r2SCAN+rVV10 predicts that tetragonal (P42/nmc) Hf0.5Zr0.5O2 with Ga on 12.5% of the cation sites and compensating vacancies on 3.12% of the O sites (clamped to the polar phase's (111) plane at 0% biaxial strain, in its own lowest orientation, one quasi-random Hf14Zr14Ga4O62 cell) (remark: the tetragonal cell is distorted, and is tetragonal only on average) has a theoretical density of 7.911 g cm⁻³ and an effective frequency of the polar lattice vibrations of 254 cm⁻¹.